Formula, Case, Theory, Remark, r(Cu-H) [Å], Shortest Cu–Cu bond length [Å], max. Cu-Cu bond distance [Å], Distance from surface Cu to the bonded Al atom of the adsorbate [Å]
bare Cu(111), "surface Cu atom (bonded to H and 9 Cu, and to Al of the adsorbate; 0.1 Å above the adsorbate-free surface's top heavy atom; one of 2 alike) beside intact adsorbed AlH3(NMe3), coverage 1.14 per nm²", r²SCAN+rVV10, "at best metastable, as a reacted form is lower", 1.60, 2.50, 2.61, 2.46